Crystal; Symmetry; System; Theory; Remark; Result
cubic Cu₃Ti; Fm-3m; -; r2SCAN-L; -; V/N 13 Å³/atom
cubic IrPSe; P2₁3; -; r2SCAN meta-GGA; -; V/N 17 Å³/atom
monoclinic AgSe₂O₅; C2/c; -; vdW-DF2; -; formation energy from the elements -0.7 eV/atom
trigonal Ga₂Fe₂Ge; P-3m1; -; r2SCAN+rVV10; not the ground state; "density of states within about 0.2 eV of the Fermi energy 0.520 states/eV per atom; spin polarization around the Fermi energy -39.42 %; maximum local spin moment 2.341 μB"
Cd4Zn2Al; I4/mmm; on the lattice of Au4Zn2Al; HISS+SOC; -; computed E_gap 0.0 eV
orthorhombic Al₂In₃P₃As₂; Imm2; (001)-plane biaxial strain: +2%; r2SCAN meta-GGA; -; "E(ε) − E(0) 6.042 meV atom⁻¹; mean biaxial stress (tension positive) 1.936 GPa"
orthorhombic Co₂Mo; Immm; (001) plane strained biaxially by +3%, remaining dimensions unchanged; r2SCAN+rVV10; -; "density of states within about 0.2 eV of the Fermi energy 0.741 states/eV per atom; average electron speed at the Fermi level 3.621 10⁵ m/s; spin polarization around the Fermi energy -29.97 %; maximum local spin moment 1.540 μB"
monoclinic PtS₂Cl₂; C2/m; under uniaxial strain of +0.8% in the [010] direction; vdW-DF3-opt2; -; V/N 21 Å³/atom
CaCdAsH; P63mc; +1.5% uniaxial strain along [11-20], other dimensions held; HSE06 hybrid DFT; -; computed E_gap 1.8 eV
tetragonal PbHgLi₂O₄; I-42m; -; HSE06 hybrid DFT; -; V/N 13 Å³/atom
CSi3; P2/m; -; r2SCAN meta-GGA; -; "density of states within about 0.4 eV of the Fermi energy 0.132 states/eV per atom; highest zone-center phonon frequency of the computed cell 789.5 cm⁻¹"
trigonal Cu₃Hg₂Ti; P-3m1; -; HSE06 hybrid DFT; -; bulk modulus K 115 GPa